First-principles data

Compound & Space group & System & Method & Result \\
\hline
BaSc$_{2}$As$_{2}$ & I4/mmm & - & hybrid DFT (HSE06) & density of states within about 0.2 eV of the Fermi energy 0.793 states/eV per atom; G$_{H}$ 22.61 GPa; Young's modulus (Voigt–Reuss–Hill average) 57.85 GPa; second-order elastic constant C$_{11}$ 99.26 GPa; second-order elastic constant C$_{12}$ 20.94 GPa; second-order elastic constant C$_{13}$ 20.99 GPa \\
Ba3Cu2O5 & Immm & - & HISS & density of states within about 0.2 eV of the Fermi energy 0.132 states/eV per atom \\
LiAg4H5 & I4/m & on the lattice of LiAg4F5 & DFT (PBEsol) & density of states within about 0.2 eV of the Fermi energy 0.057 states/eV per atom \\
Au$_{2}$Pt & Immm & with the lattice vectors of Rh$_{2}$Pt & hybrid DFT (HSE06) & density of states within about 0.2 eV of the Fermi energy 0.253 states/eV per atom; mean Fermi speed 11.94 10⁵ m/s \\
In$_{4}$NAs$_{2}$Sb & P3m1 & - & hybrid DFT (HSE06) & density of states within about 0.2 eV of the Fermi energy 0.091 states/eV per atom \\
Pd5In & P4/mmm & on the lattice of Au5In & DFT (PBEsol) & density of states within about 0.2 eV of the Fermi energy 1.171 states/eV per atom; Drude ħω_p (rms average over x, y and z) 4.401 eV; bare in-plane plasma frequency ω$_{p}$,ab 4.215 eV; ħω_p,c 4.752 eV; direction-averaged ρλ 10.26 10⁻¹⁶ Ω m²; basal-plane ρλ 9.550 10⁻¹⁶ Ω m² \\
Y$_{2}$AlSi$_{2}$ & Immm & -1% isotropic strain within the (001) plane & DFT (r2SCAN) & density of states within about 0.2 eV of the Fermi energy 0.438 states/eV per atom; elastic strain energy 2.391 meV atom⁻¹; ⟨σ$_{∥}$⟩ (tension positive) -1.879 GPa \\
HfMoSi2C4 & P3m1 & - & DFT (r2SCAN) & density of states within about 0.2 eV of the Fermi energy 0.282 states/eV per atom \\